DFT results

Rh2Ag2Cu10TaAl [Fmm2, #42] / optB88-vdW (remark: doubtful: it includes the strain energy of another functional's geometry) / energy of mixing ΔE_mix (reference states: RhAgCu5Al and RhAgCu5Ta, both in space group Pmm2) 13.55 meV atom⁻¹